Crystal, Space group, Method, Calculated VBM–CBM gap [eV], measured
AlRh4Ti, "I4/mmm, #139", r2SCAN, 0.00, -
NaLa2CuGa2Ta2O12, P42/n, HSE06, 2.86, -
Ca4Sn3Ge, Pmm2, r2SCAN, 0.00, -
ScTaNi2Al2, Cmc21, r2SCAN, 0.00, -
w-BN, -, HSE06, 6.52, "BN (hexagonal, P63/mmc): band gap = 5.95 eV (single crystal, direct, estimated from experiment)"
L12 Ni3Ge, Pm-3m, r2SCAN, 0.00, -
GaCu3Y2, "Fmmm, #69", r2SCAN, 0.00, -
Sn2InON3, "R-3m, #166", HSE06, 1.42, -